First-principles data

We ran PW91 on the (111) surface of L12 MnPt3 (Pm-3m) (6.7 Å film) (remark: doubtful: it includes the strain energy of another functional's geometry) and found that its specific surface energy is 1.77 J/m^2. We ran BLYP on the (11-20) surface plane of VN (P63mc) (4.5 Å thick) and found that its specific surface energy is 1.07 J/m^2. We ran PET-OMat-S (machine-learned potential) on the (11-20) surface plane of HfMoCN (P3m1) (8.9 Å thick) and found that its specific surface energy is 2.45 J/m^2. We ran PBE+D3(BJ) on the (001) surface plane of rutile-type SiO2 (8.1 Å thick) (remark: doubtful: it includes the strain energy of another functional's geometry) and found that its specific surface energy is 2.89 J/m^2. Measurements on SiO2 (phase not stated) find a mean surface energy of 0.287 J/m² (surface free energy in vacuo).